- monoclinic As2 Se3 in C2/m, Ga$_{As}$ (3-fold site), 1 in 12: GW (G0W0@r2SCAN) calculated widest gap near the Fermi level 1.070 eV, calculated gap between filled and empty levels 1.070 eV; vs lab value: undoped As2 Se3 (amorphous): optical gap 1.76 eV (Tauc plot)
- tetragonal Co4 Ru1 Zr5 in P4/mmm, (110)-oriented surface, 6.7 Å film: MACE-MPA-0 (machine-learned potential) surface energy 1.60 J/m2
- cubic Nb4 Sb1 Se8 in F$\bar{4}$3m: DFT-PBEsol calculated band gap 0.00 eV
- Cu1 Gd1 O2, (11$\bar{2}$0) slab, about 7 Å thick (on the ordered crystal's own axes): HISS net magnetic moment 1.75 μB/atom
- TiNi9Zn2 in P4/mmm, neutral Ni vacancy (site 3 of 4), 48-atom cell: vdW-DF2 density of states within about 0.4 eV of the Fermi level 1.084 states/eV per atom, spin polarisation near the Fermi level -21.96 %, net spin moment of the cell 7.832 μB, largest spin moment on one atom 0.390 μB
- rhombohedral Se1 Te2 in R3m: r2SCAN+D4 (remark: doubtful) mean electron effective mass 0.13 m_e
- tetragonal Pd2 Pt9 V1 in P4/mmm, Cr$_{V}$, 1 in 4: OFR2 density of states within about 0.4 eV of the Fermi level 1.281 states/eV per atom, spin polarisation near the Fermi level 10.83 %, largest spin moment on one atom 2.958 μB
- rhombohedral K2 Mo2 O8 Pb1 in R$\bar{3}$m: r2SCAN+rVV10 hole mass (harmonic mean over directions) 1.045 m_e
- tetragonal Ca1 Mn1 Ru1 Si2 in I$\bar{4}$m2, Ge$_{Si}$, 1 in 10: WC density of states within about 0.4 eV of the Fermi level 0.518 states/eV per atom, spin polarisation near the Fermi level -9.24 %, net spin moment of the cell 12.5 μB, largest spin moment on one atom 2.642 μB
- orthorhombic Mo10 Nb1 Ta2 Ti3 in Amm2: r2SCAN+SOC density of states within about 0.4 eV of the Fermi level 0.837 states/eV per atom
- rhombohedral In1 S1 Sc2 in R3m, (11$\bar{2}$0)-oriented surface, 3.5 Å film: r2SCAN+SOC work function 3.35 eV
- tetragonal Pd3 Pt5 in P4/mmm, (110)-oriented surface, 5.9 Å film: DFT-r2SCAN work function 5.44 eV